Simulation summary

1. monoclinic Mg2Hg2Se3S (Pm): DFT (PBEsol) arithmetic mean of the Voigt and Reuss shear moduli 14.87 GPa, VRH Young's modulus 40.63 GPa, highest zone-center phonon frequency of the computed cell 331.9 cm⁻¹, energy relative to the composition-weighted average of MgHgSe2 and MgHgS2 in their Pmn21 forms 14.76 meV per atom, Voigt-Reuss-Hill Poisson ratio ν_VRH 0.366, longitudinal wave velocity of the polycrystalline aggregate 3.543 km/s
2. cubic Ca6ZrSe8 (Fm-3m): AM05 calculated widest gap in the density of states around EF 1.615 eV, calculated E_LUMO − E_HOMO 1.615 eV
3. Cs2PuO2Cl4 (C2/m), (001) surface, 17.7 Å film: DFT (PBEsol) ionization potential 5.60 eV
4. tetragonal Zr3Pd2Al (P4/mmm), substitutional hafnium impurity at the zirconium site (Hf_{Zr}) (next to 4 Al, 4 Pd and 4 Zr), 1/12 substitution: DFT (PBEsol) N(E) within ~0.4 eV of EF 0.868 states/eV per atom
5. B2 PdCu, substitutional sodium impurity at the copper site (Na_{Cu}), 1/16 substitution: HSE06 hybrid DFT ΔE_sub 0.49 eV
6. Ca3Zn2Ge4 (C2/m), (110) surface, 11.7 Å film: SG4 workfunction 3.11 eV
7. orthorhombic MgY3Pd2CuAl2 (Amm2), neutral copper on the palladium site (Cu_{Pd}), 36-atom supercell, elemental reference states: r2SCAN+SOC (remark: doubtful: it includes the strain energy of another functional's geometry) defect formation enthalpy ΔHf 1.38 eV
8. IrSnSe (P21/c): DFT (PBEsol) S-wave velocity of the polycrystalline material 2.671 km/s, θD^el 325.6 K
9. (110) cubic WMn2Si surface (Fm-3m), d_slab = 8.1 Å: r2SCAN meta-GGA (remark: doubtful: it includes the strain energy of another functional's geometry) surface formation energy 2.59 J m-2
10. rutile VO2 (P42/mnm), (100) surface, 11.3 Å film: r2SCAN meta-GGA N(E) within ~0.2 eV of EF 0.341 states/eV per atom, near-EF spin polarization 100 %, largest local magnetic moment (spin contribution) 1.384 μ_B
11. (010) orthorhombic Ta2Rh3 surface (Fdd2), d_slab = 6.6 Å: r2SCAN meta-GGA surface formation energy 2.87 J m-2
12. YBi2Cu3O6 (C2/m): DFT (PBEsol) CBM effective mass 1.71 m_e
13. Zr2InGa2 (P4/mbm), Al substituting for Ga, 1 in 12: DFT (PBEsol) N(E) within ~0.4 eV of EF 0.482 states/eV per atom
14. (110) cubic CuSnSb surface (F-43m), d_slab = 4.6 Å: TASK workfunction 4.26 eV
15. tetragonal Cd5S4Se (I-4): HSE06 hybrid DFT average volume per atom 26.1 Å³/atom
16. rhombohedral La3CoBi (R-3m), substitutional indium impurity at the bismuth site (In_{Bi}), 1/7 substitution: r2SCAN meta-GGA lattice constant a 7.516 angstrom, c-axis length 9.200 angstrom, mean distance between the dopant and its 12 nearest neighbours 3.716 angstrom, change in cell volume per atom -0.039 %
17. (100) tetragonal K2CdGeSe4 surface (I-4), d_slab = 11.3 Å: DFT (PBEsol) E_vac − E_CBM 3.78 eV
18. (10-10) hexagonal Hf2RuAl3 surface (P63/mmc), d_slab = 13.6 Å: r2SCAN meta-GGA N(E) within ~0.2 eV of EF 0.716 states/eV per atom
19. tetragonal PtAg3 (I4/mmm): MACE-MPA-0 (machine-learned potential) bulk modulus B0 111 GPa
20. (100) orthorhombic In5N2PAs2 surface (Imm2), d_slab = 5.9 Å: r2SCAN meta-GGA surface formation energy 0.71 J m-2
21. (11-20) hexagonal Ti4InBiN2 surface (P-6m2), d_slab = 8.0 Å: DFT (PBEsol) N(E) within ~0.2 eV of EF 0.701 states/eV per atom
22. (110) orthorhombic ZrPdIn2 surface (Cmcm), d_slab = 8.1 Å: DFT (PBEsol) N(E) within ~0.2 eV of EF 0.569 states/eV per atom
23. orthorhombic CdSnGe2O7 (Imma), substitutional copper impurity at the cadmium site (Cu_{Cd}), 1/4 substitution: r2SCANh total magnetic moment per cell 1 μ_B, largest local magnetic moment (spin contribution) 0.739 μ_B
24. orthorhombic Ta3Nb2Fe (Cmmm), neutral tantalum on the niobium site (Ta_{Nb}), 24-atom simulation cell: DFT (PBEsol) (remark: doubtful) total magnetic moment per cell 0.622 μ_B
25. tetragonal Hf5MoRu4 (P4/mmm): r2SCAN meta-GGA lattice constant a 3.234 angstrom, c-axis length 16.37 angstrom, theoretical density 13.51 g/cm3, nearest-neighbor distance averaged over all atoms 2.800 angstrom, minimum nearest-neighbour distance 2.776 angstrom
26. cubic TiCu3S4 (P-43m), neutral titanium vacancy (V_{Ti}), 32-atom supercell, elemental reference states: GAM (remark: doubtful: it includes the strain energy of another functional's geometry) defect formation enthalpy ΔHf 4.69 eV
27. (110) tetragonal Co8Si surface (I4/mmm), d_slab = 10.4 Å: DFT (PBEsol) workfunction 4.88 eV
28. NpOSe (P4/nmm), Cl substituting for Se, 1 in 8: HSE12s total magnetic moment per cell 25 μ_B, largest local magnetic moment (spin contribution) 3.053 μ_B
29. orthorhombic In2SnMoO8 (Cmmm), neutral molybdenum on the indium site (Mo_{In}), 24-atom simulation cell: TASK total magnetic moment per cell 1 μ_B, largest local magnetic moment (spin contribution) 0.974 μ_B
30. orthorhombic Ta2NbMoB4 (Amm2), neutral boron vacancy (V_{B}) (site 3 of 3), 24-atom simulation cell: HSE06 hybrid DFT N(E) within ~0.4 eV of EF 0.214 states/eV per atom
31. Mo7Ag (P4/mmm), neutral Mo vacancy (site 1 of 3), 32-atom cell, Mo-rich: r2SCAN meta-GGA defect formation enthalpy ΔHf 1.89 eV
32. (100) tetragonal BaSrW2O8 surface (I-4m2), d_slab = 7.8 Å: DFT (PBEsol) surface formation energy 0.28 J m-2